Calculated properties

| crystal | system | method | remark | solute binding energy relative to a substitutional site in bulk W, negative if bound [eV] |
|---|---|---|---|---|
| Ni impurity at the Sigma 3 (111) symmetric tilt boundary about [1-10] in bcc W | substituting for W 2.0 Å from the boundary plane, one solute atom per 0.70 nm² | DFT-r2SCAN | this method missed its lab check | -0.75 |
| F at the coincidence boundary between W (001) and TiN (001) | most stable interstitial site, one solute atom per 0.80 nm², matched at 8:9 surface cells, rotated by 45°, TiN strained by -0.2% and -0.2% | DFT-r2SCAN | not checked against measurements; an idealized interface, with no sites tried inside the TiN | -5.17 |